DFT results

HSE06 hybrid DFT predicts that ordered Zr<sub>0.5</sub>Ti<sub>0.5</sub>O<sub>2</sub> (space group Pmc2<sub>1</sub>) (remark: doubtful: the cell and its end members may not have kept one structure) has an energy relative to the composition-weighted average of TiO<sub>2</sub> and ZrO<sub>2</sub> in their Pnma forms of 39.82 meV per atom.